First-principles data

r2SCAN gives InAs (space group F-43m) (in uniaxial strain normal to (110), lateral lattice held) a length of the most stretched In–As bond at 0% tensile strain of 2.646 angstrom, a length of the most stretched In–As bond at 1.2% tensile strain of 2.660 angstrom, a length of the most stretched In–As bond at 3% tensile strain of 2.684 angstrom, a length of the most stretched In–As bond at 6% tensile strain of 2.725 angstrom, a length of the most stretched In–As bond at 9% tensile strain of 2.771 angstrom and a length of the most stretched In–As bond at 12% tensile strain of 2.821 angstrom.